interstitial H in amorphous In-Nb oxide (In:Nb = 5:1) was studied in HSE (remark: a learned potential made the glass; not checked against measurements; the RPA puts such levels lower in energy; single trapped electrons weren't searched, and may be lower in hybrids; some of its traps are shallow in r2SCAN, and may ionise in a larger cell), where its transition energy E(+1/-1), standard deviation over sites equals 0.24 eV and its site-to-site standard deviation of the +1/-1 thermodynamic transition level, allowing any energy-lowering hop in each charge state equals 0.22 eV.